Computed values

Formula	Space group	Method	Remark	Directional harmonic mean hole mass ⟨1/m_h*⟩⁻¹ [m0]
NaBGeO4	I-4, No. 82	DFT-PBEsol	doubtful	2.542